Compound, Symmetry, System, Method, Calculated band gap [eV]
BiSb3Se6, Cm, "nanosheet, 1 layer", r2SCAN+D3(BJ), 0.85